Simulation summary

DFT (PBEsol) run on Pd8SbSe2 (space group C2/m) finished: density of electronic states g(E) within roughly 0.4 eV on either side of the Fermi level = 0.528 states/eV per atom